Ba4CaAg [P4/mmm] by PET-OMAD-S (machine-learned potential) -> incompressibility 12 GPa
Hf4TeSe3 [C2] by PET-OMat-S (machine-learned potential) -> incompressibility 125 GPa
Co2CaBP [I4mm, tetragonal] by SevenNet-l3i5 (machine-learned potential) -> incompressibility 84 GPa
CuHfSc2 [P4/mmm, tetragonal] by DFT (PBEsol) -> incompressibility 87 GPa
Al5Ru [I4/mcm, tetragonal] by HSE06 hybrid DFT -> incompressibility 113 GPa
CaSrNH [Imma, orthorhombic] by DFT-LDA -> incompressibility 58 GPa
CoTaZrSi2 [I-4m2, tetragonal] by r2SCAN meta-GGA -> incompressibility 166 GPa
Al4Rh2Ir [Cmmm, orthorhombic] by MACE-MPA-0 (machine-learned potential) -> incompressibility 176 GPa